Task: estimate the PET-MAD-S 1.6 (machine-learned potential) result for Sn on the Ge site (SnGe) (site 2 of 3) in ordered Si2.5Ge1.5C (Cm, No. 8) (substituted fraction x = 1/9).
Answer: substitution energy 1.41 eV